{"compound": "BaSiSe3", "space_group": "C2/m", "method": "WC", "ΔE_f [eV per atom]": -1.12}
{"compound": "Lu-Ni-Ga compound LuNi4Ga", "space_group": "F-43m", "method": "PET-OMat-S (machine-learned potential)", "ΔE_f [eV per atom]": -0.44}